A (11-20)-oriented surface of MgScAu$_{2}$ (P6$_{3}$/mmc) (d$_{slab}$ = 11.3 Å) was studied in HSEsol (remark: doubtful: it includes the strain energy of another functional's geometry), where its surface energy σ equals 1.33 J/m^2.
HfPt2Au (P4/mmm) was studied in r²SCAN, where its cell length a equals 3.468 Å, its c equals 5.692 Å, its density ρ equals 18.58 g cm⁻³, its average nearest-neighbor distance equals 2.830 Å and its min. internuclear distance equals 2.824 Å.
cubic V$_{3}$Si was studied in r²SCAN, where its DOS near E$_{F}$ (about ±0.4 eV) equals 1.184 states/eV per atom.
A (101)-oriented surface of ScTi$_{4}$Ir$_{5}$ (P4/mmm) (d$_{slab}$ = 8.7 Å) was studied in HSE, where its work function φ equals 3.73 eV.